r²SCAN+rVV10 run on CsYS2 in P63/mmc, no. 194 finished: formation energy = -2.18 eV/atom
r²SCAN+U run on Cr3V2O10 in C2/m, no. 12 finished: density = 4.77 g/cm³, states at Fermi level = 0.082 per eV per atom
r2SCAN meta-GGA run on FrLiMgI4 in I222, no. 23 finished: net magnetic moment = 0.00 μB/atom
a test of r²SCAN's magnetic order (no splitting calculated) run on LaCrS3 in Pnma finished: mean altermagnetic splitting in HSE06 = 0.000 eV
HSE06 hybrid DFT run on KAl(SO4)2 (potassium aluminum sulfate) in P-3, no. 147 finished: calculated least direct gap = 8.07 eV, density = 2.68 g/cm³, energy above competing phases = -35 meV/atom; vs experimental value: KAl(SO4)2 (P321): density 2.75 g/cm³
DFT (PBE) run on Cs5GdS4 in P42mc finished: net magnetic moment = 0.70 μB/atom
r2SCAN meta-GGA run on Na4SnSe4 in P-421c, no. 114 finished: volume = 27.0 Å³/atom
r2SCAN meta-GGA run on CeMgGa in P-62m, (20-21) surface finished: surface energy = 1.08 J/m2
spin-polarised G₀W₀@HSE06 run on AgNiF3 in Cmmm, no. 65, start: HSE06 finished: margin from the conduction edge up to the lowest empty d level by G0W0 from HSE06 = 2.32 eV
r²SCAN+rVV10 run on Th4Si3Cl2 in P-3m1, no. 164 finished: volume = 28.0 Å³/atom
r²SCAN+U+V (U and V by linear response) run on LiCoFeF6 in P321, element: Co finished: largest moment of an atom by r2SCAN+U+V = 4.09 μB
DFT (PBEsol) run on Ba2Ce2Mg2N5 in P-3m1, no. 164 finished: density = 6.19 g/cm³, states at Fermi level = 0.62 per eV per atom
r²SCAN+D4 run on α-zirconium nitride iodide finished: density = 5.22 g/cm³, energy above competing phases = -131 meV/atom; vs experimental value: density 5.31 g/cm³ (FeOCl type, X-ray density, X-ray powder diffraction)
r2SCAN meta-GGA run on NaV2O4 in Cmcm finished: largest atomic moment = 1.08 μB, magnetisation = 0.00 T, lead of parallel spins over the best other order = -39 meV per magnetic atom
r2SCAN meta-GGA run on YPt2Al in P63/mmc finished: volume = 18.6 Å³/atom
r²SCAN+rVV10 run on TlAlSi2O6 in I4/mcm, no. 140 finished: formation energy = -2.45 eV/atom
r²SCAN+U run on Fe2Mo3O12 (ferric molybdate) in Imm2, no. 44 finished: formation energy = -1.83 eV/atom; vs experimental value: Fe2Mo3O12 (P21/c): formation enthalpy -702 kcal/mol (298 K)
r2SCAN meta-GGA run on CuMn(OH)2F2 in Cc finished: volume = 9.3 Å³/atom
r2SCAN meta-GGA run on Gd3PtAl5 in P-62m, no. 189 finished: density = 7.05 g/cm³, energy above competing phases = 27 meV/atom, cohesive energy = 4.71 eV/atom, states at Fermi level = 0.28 per eV per atom
r2SCAN meta-GGA run on Sc3Ti2Pt3 in P63/mcm, no. 193 finished: volume = 18.3 Å³/atom
r2SCAN meta-GGA run on KGaMo2O8 in P-3, no. 147 finished: density = 3.72 g/cm³, cohesive energy = 5.31 eV/atom
DFT (PBE) run on Ba2Pt2Ge in C2/c, no spin finished: density = 9.35 g/cm³, cohesive energy = 4.47 eV/atom, states at Fermi level = 0.53 per eV per atom
r2SCAN meta-GGA run on CaBeVN3 in P21/c, no. 14 finished: formation energy = -1.26 eV/atom
r²SCAN+rVV10 run on CaPdIn in Pnma, no. 62 finished: formation energy = -0.76 eV/atom
r2SCAN meta-GGA run on CsPdRuF6 in Imma, no. 74 finished: largest atomic moment = 1.34 μB, magnetisation = 0.23 T, lead of parallel spins over the best other order = 2 meV per magnetic atom
a study of an altermagnet's splitting in HSE06 (with r²SCAN's k-mesh correction) run on CuMnWS4 in P-42c finished: mean altermagnetic splitting in HSE06 = 0.167 eV
HSEsol run on K2TiP2 in Ibam finished: calculated band gap = 1.03 eV
r²SCAN+U run on Na2NiFeO4 in P2/m, no. 10 (remark: the magnetic order is undecided) finished: net magnetic moment = 0.75 μB/atom
PBEsol+DMFT at 600 K run on 2H-barium manganite in P63/mmc, no. 194, double counting: following, kelvin: 600 finished: magnetic ions' share of the states at the poorer edge of the gap by DMFT, taken as 0 if there is no gap or a wide band sets it = 65 %
DFT (PBE) run on Ti2Si in Pnma, no. 62 finished: volume = 15.9 Å³/atom
r2SCAN meta-GGA run on MgBe2Nb2S6 in Pm, no. 6 finished: energy above competing phases = 26 meV/atom, cohesive energy = 4.97 eV/atom
r2SCAN meta-GGA run on LaCoIn5 in P4/mmm, no. 123 finished: density = 7.81 g/cm³, energy above competing phases = 15 meV/atom, cohesive energy = 3.28 eV/atom, states at Fermi level = 0.35 per eV per atom